Simulation summary

compound & case & method & remark & result \\
\hline
gas-phase reaction AlMe2(OiPr) + H2O → AlMe2(OH) + iPrOH & - & PBE0-D3(BJ) & not checked against measurements & enthalpy of reaction at 298 K 1.2 kJ/mol; reaction entropy ΔS_r (298 K, 1 bar) 27 J/(mol K) \\
amorphous Al2O3/amorphous In3GaZn2O8 heterostructure & O vacancy (charge +2; 2.8 Å into the amorphous In3GaZn2O8 from the interface; nearest its centre are Zn at 2.2 Å, O at 2.3 Å and Ga at 2.5 Å) in a stack & PBEsol on HSE06 geometries & atoms' shifts narrowly missed their lab check; one small model of the interface; includes a wider rearrangement of the stack; atoms move off their sites & initial-state O 1s XPS shift produced by the defect at a single atomic site 3.0 Å from its center 0.32 eV; initial-state O 1s XPS shift produced by the defect at a single atomic site 3.1 Å from its center -0.27 eV; initial-state In 3d XPS shift produced by the defect at a single atomic site 3.2 Å from its center 0.35 eV; defect-induced initial-state O 1s binding-energy shift averaged over 2 atoms 3.2 Å from the defect center (lower-valued of 2 site types at that distance) 0.18 eV; defect-induced initial-state O 1s binding-energy shift for one atom 3.2 Å from the defect center (higher-valued of 2 site types at that distance) 0.41 eV; initial-state In 3d XPS shift produced by the defect at a single atomic site 3.4 Å from its center 0.16 eV \\
the aqueous equilibrium [Cd(H2O)7]²⁺ + HO2⁻ ⇌ [Cd(HO2)(H2O)5]⁺ + 2 H2O & ligand, in any protonation state: peroxide & r2SCAN-D4/SMD//B3LYP-D4 with no outer waters & the same calculation in ωB97M-V/SMD missed its lab check; the method's mean absolute error on like measurements is 8.8 log units; a structure keeps a stray imaginary mode & decadic logarithm of the complexation constant at 25 °C 10.7 \\
short-circuited metal-ferroelectric-metal capacitor of P4mm BaTiO3(001) with SrO-terminated SrRuO3(001) as the metal & 17 cation planes thick, ending in TiO2, cubic perovskite SrRuO3 strained to fit the film, abrupt single-domain model, with Hf in place of all the outermost cations at its top interface, polarized toward the top interface, planes counted from the interface that the polarization points away from & r2SCAN+rVV10 & not checked against measurements & electronic density of states D(E_F) in cation layer 7 4.2e-06 per eV per cation; electronic density of states D(E_F) in cation layer 8 7.1e-08 per eV per cation; electronic density of states D(E_F) in cation layer 9 8.3e-07 per eV per cation; electronic density of states D(E_F) in cation layer 10 2.8e-08 per eV per cation; electronic density of states D(E_F) in cation layer 11 4.6e-06 per eV per cation; electronic density of states D(E_F) in cation layer 12 3.9e-07 per eV per cation \\
reaction Ru(tmm)(CO)2* → Ru(CO)2* + tmm* on Ru/Si-terminated CsCl-type RuSi(110) & tmm: trimethylenemethane & r2SCAN+rVV10//rev-vdW-DF2 & the same calculation in rev-vdW-DF2 missed its lab check; close to its periodic image, so may depend on the cell's size & activation barrier relative to the adsorbed reactant 1.37 eV \\
Ni(acac)2 adsorbed on bare Cu(111) & molecular adsorption, coverage 0.67 nm⁻² & r2SCAN+rVV10 & - & energy cost of deforming the surface to its adsorbed geometry 0.03 eV; E_def(adsorbate) 0.15 eV; ΔE_int of the deformed adsorbate and slab -2.06 eV; non-local dispersion part of the adsorption energy -1.10 eV \\
gas-phase dissociative ionization e⁻ + BMe(OMe) → B(OMe)⁺ + CH3 + 2 e⁻ & - & CCSD(T)//ωB97X-D3(BJ) & not checked against measurements & E_th (thermochemical, 0 K) 11.32 eV \\
rutile TiO2 & (100) film at -0.5% biaxial strain, space group Pnnm & PBEsol & not checked against measurements; its symmetry isn't settled; a negative frequency is imaginary & lowest non-acoustic phonon frequency at the gamma point (24-atom cell, LO-TO splitting omitted) -10 cm⁻¹; frequency of the hardest optical Γ mode in the 24-atom cell with no LO-TO correction 797 cm⁻¹ \\
cleavage of the CI3–I bond in gas-phase CI4 & - & PBE0-D3(BJ)//ωB97X-D3(BJ) & not checked against measurements & dissociation energy at 0 K 1.50 eV \\
hydroxylated monoclinic ZrO2(-111), with 4.5 bridging OH per nm², carrying the product of Mo(CO)6 → Mo(CO)5* + CO & reaction Mo(CO)5* + H2 → Mo(CO)4(H2)* + CO, 1.33 nm² cell & r2SCAN+rVV10 & not checked against measurements & final-state energy with products adsorbed, relative to reactants at infinite separation 0.86 eV; energy of the separated products relative to the separated reactants 1.11 eV; desorption energy E_des of the gas-phase product 0.25 eV \\
N on O's site in amorphous In-Ga-Zn oxide (In:Ga:Zn = 2:1:1) & at an O site originally bonded to In at 2.10 Å, In at 2.17 Å, In at 2.19 Å, In at 2.38 Å & HISS & a learned potential made the glass; not checked against measurements, and a related check on crystals missed; a single hole may be bound too weakly; one site in one model & transition level ε(0/−) measured down from the CBM 1.40 eV; transition level ε(0/−) measured from the VBM 1.98 eV \\
isolated neutral In–In atom pair & lowest electronic state found, relative to the separated-atom limit & scalar-relativistic r2SCAN & not checked against measurements & interatomic potential at 0.35 Å 9063.1 eV; interatomic potential at 0.4 Å 6277.7 eV; interatomic potential at 0.45 Å 4554.5 eV; interatomic potential at 0.5 Å 3396.1 eV; interatomic potential at 0.6 Å 1934.3 eV; interatomic potential at 0.7 Å 1114.3 eV \\
non-crystalline In–Ga–Zn oxide with [In]:[Ga]:[Zn] = 5:1:6 & O atom (bonded to 3 In and 1 Zn at 2.00 to 2.26 Å), defect-free, melt-quenched sample 4 & r2SCAN & such values missed their lab check; a learned potential made the glass & ¹⁷O C_Q -1.63 MHz; quadrupolar asymmetry parameter η_Q 0.28 \\
gas-phase ion-pair formation e⁻ + Si(OH)(OEt) → Si(OH)⁺ + OEt⁻ + e⁻ & - & B2GP-PLYP-D3(BJ)//ωB97X-D3(BJ) & not checked against measurements & E_th (thermochemical, 0 K) 9.78 eV \\
gaseous SiClF3 & - & PBE0-D3(BJ) & - & d(Si-F) 1.57 angstrom; d(Si-Cl) 2.00 angstrom \\
gaseous Al(acac)3 & name: tris(acetylacetonato)aluminium & ωB97M-V//ωB97X-D3(BJ) & - & energy change of the cation on relaxation from the neutral geometry -0.54 eV \\